DFT results

crystal  space group  case  lab value  theory  remark  result
BiVO4  C2/m  on the lattice of InVO4  unstrained BiVO4 (C2/c): highest zone-centre phonon 820 cm⁻¹ (powder, symmetric V-O stretching, Raman-active modes only, Raman spectroscopy)  HSE06  without LO-TO splitting  highest phonon wavenumber at q = 0 (without LO–TO splitting) 987 cm⁻¹
As1 La1 Ru2 Si1  I4mm  -  -  MS-PBEl  -  electronic DOS in a window of about ±0.2 eV centered on the Fermi energy 0.424 states/eV per atom